DFT results

gas-phase reaction Fe(dmamp)3 → Fe(dmamp)2 + dmamp, dmamp: 1-dimethylamino-2-methyl-2-propoxo by PBE0-D3(BJ) → Fe-O distance to the leaving ligand in the reactant 1.828 Å, Fe-N distance to the leaving ligand in the reactant 4.315 Å, total Wiberg-Mayer bond order to the leaving ligand 0.63, relaxed force constant of the bond that breaks 279 N/m, Bader charge on the leaving ligand in the reactant -0.63 e, electronic dissociation energy to unrelaxed fragments 346 kJ/mol
gas-phase reaction Fe(thd)3 → Fe(thd)2 + thd, thd: 2,2,6,6-tetramethyl-3,5-heptanedionato by PBE0-D3(BJ) (remark: a ground state's spin is unsure) → Fe-O distance to the leaving ligand in the reactant 2.035 Å, total Wiberg-Mayer bond order to the leaving ligand 0.59, Bader charge on the leaving ligand in the reactant -0.69 e, electronic dissociation energy to unrelaxed fragments 374 kJ/mol
the gas-phase reaction Fe(acac)2 → Fe(acac) + acac, acac: acetylacetonato by PBE0-D3(BJ) → Fe-O distance to the leaving ligand in the reactant 1.953 Å, total Wiberg-Mayer bond order to the leaving ligand 0.63, Bader charge on the leaving ligand in the reactant -0.76 e, electronic dissociation energy to unrelaxed fragments 567 kJ/mol
gas-phase reaction Fe(hfac)2 → Fe(hfac) + hfac, hfac: hexafluoroacetylacetonato by PBE0-D3(BJ) → Fe-O distance to the leaving ligand in the reactant 1.951 Å, total Wiberg-Mayer bond order to the leaving ligand 0.64, Bader charge on the leaving ligand in the reactant -0.77 e, electronic dissociation energy to unrelaxed fragments 542 kJ/mol